First-principles data

## the gas-phase reaction GeEt4 + H2O → GeEt3(OH) + C2H6
CCSD(T)//PBE0-D3(BJ) results
remark: not checked against measurements
reaction enthalpy at 298 K: -49.1 kJ/mol